1. Ta4N5 [I4/m], bound B–vacancy pair, with the vacancy on the N site,, the lowest of the inequivalent N sites, B coordinated by 5 Ta, vacancy formation included, B supplied by B2H6 releasing H2, removed N to the pure element: DFT-r2SCAN (remark: not checked against measurements) solution energy without ZPE correction 2.07 eV, zero-point-corrected energy of solution ΔE_sol 1.76 eV
2. TiC [Fm-3m], bound S–vacancy pair, with the vacancy on the C site,, C vacancy creation plus S insertion beside 6 Ti, chemical potentials set by S2 gas and pure carbon: r²SCAN+rVV10 on rescaled r²SCAN geometries (remark: not checked against measurements) solution energy without ZPE correction -1.06 eV, solution energy E_sol with r²SCAN ZPE -1.00 eV
3. Ti2AlN [P63/mmc], Be-on-Al substitution (Be_Al): PBEsol on r²SCAN geometries (remark: not checked against measurements) solution energy of Be relative to bulk Be and bulk Al 1.25 eV
4. La2Si2O7 glass, one Kr atom, at the minimum-energy site of one simulation cell, centre 2.86 Å from the closest atom of the guest-free glass, closest contact Kr···O = 3.01 Å: rev-vdW-DF2 on r²SCAN+rVV10 geometries (remark: not checked against measurements; a learned potential made the glass) dissolution energy (referenced to the free gas, negative if favorable) 0.08 eV
5. RhAl [Pm-3m], K-on-Al substitution (K_Al), Δμi ≤ 0 and vacancy E_f ≥ 0 as the only bounds on the rich limits, no limits from other compounds: PBEsol on r²SCAN geometries (remark: not checked against measurements) K impurity formation energy in the Rh-rich limit, referenced to bulk K 3.26 eV, K impurity formation energy in the Al-rich limit, referenced to bulk K 5.20 eV
6. Ti2AlC [P63/mmc], Pd-on-C substitution (Pd_C): PBEsol on r²SCAN geometries (remark: not checked against measurements) Pd impurity formation energy, referenced to bulk Pd and diamond 5.74 eV
7. TaC [Fm-3m], bound I–vacancy pair, with the vacancy on the Ta site,, Ta vacancy creation plus I insertion beside 6 C, chemical potentials set by I2 gas and pure tantalum: RPBE on rescaled r²SCAN geometries (remark: not checked against measurements) solution energy without ZPE correction 10.04 eV, solution energy E_sol with r²SCAN ZPE 10.07 eV
8. V2N [P-31m], Ir-on-vanadium substitution (Ir_V), Δμi ≤ 0 and vacancy E_f ≥ 0 as the only bounds on the rich limits, no limits from other compounds: PBEsol on r²SCAN geometries (remark: not checked against measurements) Ir impurity formation energy in the V-rich limit, referenced to bulk Ir 2.74 eV, Ir impurity formation energy in the N-rich limit, referenced to bulk Ir 1.05 eV
9. TaN [P-6m2], Fe-on-Ta substitution (Fe_Ta), Δμi ≤ 0 and vacancy E_f ≥ 0 as the only bounds on the rich limits, no limits from other compounds: PBEsol on r²SCAN geometries (remark: not checked against measurements) Fe impurity formation energy in the Ta-rich limit, referenced to bulk Fe 2.76 eV, Fe impurity formation energy in the N-rich limit, referenced to bulk Fe 0.10 eV
10. MoSi2 [I4/mmm], Pd-on-Mo substitution (Pd_Mo), Δμi ≤ 0 and vacancy E_f ≥ 0 as the only bounds on the rich limits, no limits from other compounds: RPBE on r²SCAN geometries (remark: not checked against measurements; may not be converged with the cell's size) Pd impurity formation energy in the Mo-rich limit, referenced to bulk Pd 2.05 eV, Pd impurity formation energy in the Si-rich limit, referenced to bulk Pd 0.67 eV
11. WSi2 [I4/mmm], Nb-on-W substitution (Nb_W): PBEsol on r²SCAN geometries (remark: not checked against measurements; may not be converged with the cell's size) solution energy of Nb relative to bulk Nb and bulk W -0.50 eV
12. TiSi2 [Fddd], bound I–vacancy pair, with the vacancy on the Ti site,, I coordinated by 4 Ti and 10 Si, one Si displaced from its site onto the Ti sublattice, vacancy formation energy included, I referenced to I2 gas and removed Ti to elemental Ti: RPBE on rescaled r²SCAN geometries (remark: not checked against measurements) solution energy without ZPE correction 6.41 eV, solution energy E_sol with r²SCAN ZPE 6.44 eV
13. VN [P-6m2], Os on N's site: optB86b-vdW on r²SCAN geometries (remark: not checked against measurements) E_sol(Os) vs. bulk Os and N2 10.97 eV
14. RuO2 [P42/mnm], S interstitial (S_i), ground-state interstitial configuration, 3 O nearest neighbours of S, Ru host atoms displaced from ideal positions, H2S source with H2 by-product: DFT-r2SCAN (remark: not checked against measurements; run without spin, though r2SCAN would give the crystal moments) solution energy without ZPE correction 3.64 eV, zero-point-corrected energy of solution ΔE_sol 3.63 eV
15. NiSi [Pnma], Ir on Ni's site: RPBE on r²SCAN geometries (remark: not checked against measurements) solution energy of Ir relative to bulk Ir and bulk Ni -0.50 eV
16. OsAl [Pm-3m], Br interstitial (Br_i), most stable position, Br coordination: 2 Al + 4 Os, Br source: Br2(g): PBEsol on rescaled r²SCAN geometries (remark: not checked against measurements; the small cell strains the interstitial, raising its energy) solution energy without ZPE correction 7.77 eV, solution energy E_sol with r²SCAN ZPE 7.81 eV